Simulation summary

monoclinic Au2 Bi2 Sn1 (space group No. 11) was studied in r2SCAN meta-GGA, where its ΔHf equals 0.02 eV/atom.
Within DFT-LDA, rhombohedral Ir1 Nb2 Ti3 (space group No. 166) (remark: doubtful: it includes the strain energy of another functional's geometry) is found to have a ΔHf of -0.30 eV/atom.
Within SOGGA, triclinic Cd1 Mg1 Se3 Zn1 (space group No. 1) is found to have a ΔHf of -0.75 eV/atom.
Within HSE06 hybrid DFT, tetragonal Ni1 Y2 Zn1 (space group No. 123) (remark: doubtful: it includes the strain energy of another functional's geometry) is found to have a ΔHf of -0.37 eV/atom.